Simulation summary

At the r2SCAN level, rhombohedral Ga4CdAs4S (space group R3m) shows a formation energy from the elements of -0.5 eV per atom.
At the rev-vdW-DF2 level, trigonal WSrON2 (space group P31) shows a formation energy from the elements of -1.6 eV per atom.